DFT results

SnAg₃Ba (Imma) | r2SCAN | mean Bader atomic volume of barium: 30.6 Å^3 | mean Bader atomic volume of silver: 24.8 Å^3 | mean Bader atomic volume of tin: 31.8 Å^3
Y6Mg23Au (Fm-3m) | r2SCAN | mean Bader atomic volume of yttrium: 21.3 Å^3 | mean Bader atomic volume of magnesium: 24.7 Å^3 | mean Bader atomic volume of gold: 39.9 Å^3
Al₅Ca₄ (P6₃/mmc) | r2SCAN | mean Bader atomic volume of calcium: 17.2 Å^3 | mean Bader atomic volume of aluminum: 31.7 Å^3
CsGeI₂Br (Cm) | r2SCAN+rVV10 | mean Bader atomic volume of cesium: 41.9 Å^3 | mean Bader atomic volume of germanium: 18.8 Å^3 | mean Bader atomic volume of iodine: 48.7 Å^3 | mean Bader atomic volume of bromine: 40.0 Å^3
GdCd4O(BO3)3 (Cm) | r2SCAN | mean Bader atomic volume of gadolinium: 14.7 Å^3 | mean Bader atomic volume of cadmium: 14.3 Å^3 | mean Bader atomic volume of boron: 1.6 Å^3 | mean Bader atomic volume of oxygen: 14.0 Å^3
Y2Ag2Ge3 (Cmcm) | r2SCAN | mean Bader atomic volume of yttrium: 16.7 Å^3 | mean Bader atomic volume of silver: 19.6 Å^3 | mean Bader atomic volume of germanium: 23.2 Å^3
OsCs₂F₆ (P-3m1) | r2SCAN | mean Bader atomic volume of cesium: 33.0 Å^3 | mean Bader atomic volume of osmium: 12.0 Å^3 | mean Bader atomic volume of fluorine: 15.2 Å^3
Pb₈CdB₆O₁₈ (R-3) | r2SCAN | mean Bader atomic volume of lead: 26.1 Å^3 | mean Bader atomic volume of cadmium: 14.1 Å^3 | mean Bader atomic volume of boron: 1.6 Å^3 | mean Bader atomic volume of oxygen: 15.3 Å^3
In₅Rh₆Nb (Cmmm) | r2SCAN | mean Bader atomic volume of niobium: 12.9 Å^3 | mean Bader atomic volume of rhodium: 18.0 Å^3 | mean Bader atomic volume of indium: 15.2 Å^3
Cu2Ag7 (I4/mmm) | r2SCAN | mean Bader atomic volume of copper: 12.2 Å^3 | mean Bader atomic volume of silver: 17.1 Å^3
KYBeTe3 (Cmcm) | r2SCAN+rVV10 | mean Bader atomic volume of potassium: 22.3 Å^3 | mean Bader atomic volume of yttrium: 15.9 Å^3 | mean Bader atomic volume of beryllium: 3.5 Å^3 | mean Bader atomic volume of tellurium: 49.0 Å^3
LiSb(BO3)2 (P21/c) | r2SCAN | mean Bader atomic volume of lithium: 3.3 Å^3 | mean Bader atomic volume of antimony: 8.6 Å^3 | mean Bader atomic volume of boron: 1.4 Å^3 | mean Bader atomic volume of oxygen: 13.9 Å^3
cubic perovskite CaCsCl₃ | r2SCAN+rVV10 | mean Bader atomic volume of cesium: 39.3 Å^3 | mean Bader atomic volume of calcium: 12.6 Å^3 | mean Bader atomic volume of chlorine: 34.2 Å^3
Al₁₃Ca₇ (P-3m1) | r2SCAN | mean Bader atomic volume of calcium: 15.1 Å^3 | mean Bader atomic volume of aluminum: 25.9 Å^3
AlZnAu (F-43m) | r2SCAN | mean Bader atomic volume of gold: 30.8 Å^3 | mean Bader atomic volume of zinc: 14.7 Å^3 | mean Bader atomic volume of aluminum: 8.9 Å^3
VSn₂RbBr₈ (P-1) | r2SCAN+U+rVV10 | mean Bader atomic volume of rubidium: 29.2 Å^3 | mean Bader atomic volume of tin: 24.7 Å^3 | mean Bader atomic volume of vanadium: 10.3 Å^3 | mean Bader atomic volume of bromine: 37.2 Å^3
MnCaN₂ (Pnma) | r2SCAN | mean Bader atomic volume of calcium: 12.1 Å^3 | mean Bader atomic volume of manganese: 9.4 Å^3 | mean Bader atomic volume of nitrogen: 14.7 Å^3
MgLaGe₂ (Pnma) | r2SCAN | mean Bader atomic volume of lanthanum: 24.0 Å^3 | mean Bader atomic volume of magnesium: 7.4 Å^3 | mean Bader atomic volume of germanium: 30.1 Å^3
C₂₂H₁₆Cd₂N₆O₈ (P-1) | r2SCAN+rVV10 | mean Bader atomic volume of cadmium: 15.2 Å^3 | mean Bader atomic volume of carbon: 8.5 Å^3 | mean Bader atomic volume of oxygen: 15.7 Å^3 | mean Bader atomic volume of nitrogen: 14.0 Å^3 | mean Bader atomic volume of hydrogen: 6.2 Å^3
AlRh₂Sc (Fm-3m) | r2SCAN | mean Bader atomic volume of scandium: 9.2 Å^3 | mean Bader atomic volume of rhodium: 21.3 Å^3 | mean Bader atomic volume of aluminum: 7.3 Å^3
Pt₆NiMo (P4/mmm) | r2SCAN | mean Bader atomic volume of molybdenum: 11.9 Å^3 | mean Bader atomic volume of nickel: 10.3 Å^3 | mean Bader atomic volume of platinum: 16.0 Å^3
Na2Sb5O3(SCN)2F9 (P-1) | r2SCAN+rVV10 | mean Bader atomic volume of sodium: 8.5 Å^3 | mean Bader atomic volume of antimony: 19.0 Å^3 | mean Bader atomic volume of carbon: 10.7 Å^3 | mean Bader atomic volume of oxygen: 13.2 Å^3 | mean Bader atomic volume of nitrogen: 17.9 Å^3 | mean Bader atomic volume of sulfur: 27.5 Å^3
VAgO₃ (Cmcm) | r2SCAN | mean Bader atomic volume of silver: 22.5 Å^3 | mean Bader atomic volume of vanadium: 7.1 Å^3 | mean Bader atomic volume of oxygen: 15.9 Å^3
Tl₂Pt₃ (P6₃/mmc) | r2SCAN | mean Bader atomic volume of platinum: 18.7 Å^3 | mean Bader atomic volume of thallium: 21.1 Å^3